zinc-blende carborundum, Au substitutional on Si (AuSi), 3C polytype, charge -1, spin 1, about C3v symmetry, nucleus: Au with 4 C at 2.11 to 2.14 Å, part of the defect and with the most spin / DD-PBE0 on HSE06 geometries (remark: transition-metal guests' couplings missed their lab check; the ground state is unsure; the orbital term is left out, and may be large) / A_iso(¹⁹⁷Au) -56.6 MHz / dipolar part T of the ¹⁹⁷Au hyperfine coupling (A∥ = a_iso + 2T) -10.5 MHz
c-indium sesquioxide, Au substitutional on In (AuIn), charge +1, spin 1/2, on the In site with 6 O at a mean 2.18 Å, about Ci symmetry, nucleus: Au with 6 O at 2.03 to 2.27 Å, part of the defect and with the most spin / hybrid DFT (HSE06) (remark: transition-metal guests' couplings missed their lab check; this charge is never the stable one; the orbital term is left out, and may be large) / A_iso(¹⁹⁷Au) -43.7 MHz / dipolar part T of the ¹⁹⁷Au hyperfine coupling (A∥ = a_iso + 2T) 16.6 MHz
ZB gallium(III) arsenide, Au substitutional on Ga (AuGa), charge 0, spin 1, about C3v symmetry, nucleus: Au with 4 As at 2.47 to 2.53 Å, part of the defect and with the most spin / r²SCAN on HSE06 geometries (remark: transition-metal guests' couplings missed their lab check; the ground state is unsure; sensitive to the k-mesh; the orbital term is left out, and may be large) / A_iso(¹⁹⁷Au) -36.5 MHz / dipolar part T of the ¹⁹⁷Au hyperfine coupling (A∥ = a_iso + 2T) -5.51 MHz